Hf$_4$C$_3$N [Pm$\bar{3}$m], (1 0 0)-oriented surface
functional: DFT-r2SCAN
remark: on the HfC side of (100), with the saddle 0.08 eV below the gas
barrier to splitting gaseous NH3 in r2SCAN: 0.00 eV